Calculated properties

With r2SCAN, we obtain for Rh in bcc Mo at the Σ = 3 symmetric tilt boundary, GB plane (111), rotation axis [1-10] (one solute per 0.69 nm² of boundary area) (remark: not checked against measurements) an E(solute at its most stable site on either fracture surface) − E(solute on a substitutional site in bulk Mo) of -1.24 eV. With r2SCAN, we obtain for interfacial Ga at coincident Mo(001)/TiN(001) (one solute per 0.79 nm² of interface, lattice-matched at 8:9 surface cells with a 45° twist, mismatch strain of -0.7% and -0.7% taken up by TiN) (remark: not checked against measurements; an idealized interface, with no sites tried inside the TiN) a solute segregation energy to the free Mo fracture surface relative to a substitutional site in bulk Mo (negative if bound) of -1.90 eV. Calculations on the V impurity at the Mo(110)/bcc-Ta(110) coincidence-site-lattice interface (Γ = 1/0.63 atoms/nm², 9:8 interface supercell, twisted by 19.5°, Ta lattice strained 1.1% and 1.1%) with r2SCAN (remark: not checked against measurements; an idealized interface, with no sites tried inside the Ta; an atom of the conductor has entered the other material) yield an E(solute on Ta fracture surface) − E(substitutional solute in bulk Mo) of 1.04 eV.